Calculated properties

Crystal & Space group & Theory & Result & measured \\
\hline
TaNi$_7$P$_2$ & No. 139 & r²SCAN & mean atoms-in-molecules (AIM) basin volume for Ta 12.8 Å³; mean atoms-in-molecules (AIM) basin volume for Ni 11.3 Å³; mean atoms-in-molecules (AIM) basin volume for P 13.2 Å³ & - \\
Tm2ReB6 & Pbam & r²SCAN & free-carrier plasma energy without interband screening 2.40 eV; smallest principal Drude plasma energy ħω_p 1.35 eV; energy of the lowest-lying plasmon 19.79 eV; solar absorptance of an opaque sample 56 %; fraction of daylight transmitted by a 10-nm-thick film 32 %; width of the energy range where the principal components of Re ε differ in sign 0.00 eV & - \\
SrCl2·H2O & Pnma & r²SCAN & E$_{form}$ -2.0 eV atom⁻¹ & formation enthalpy -1.9637 eV/atom (298 K) \\
Co$_{10}$GaB$_3$ & No. 225 & r²SCAN & saturation magnetization 1.06 T; spin polarization P at the Fermi energy -68 % & - \\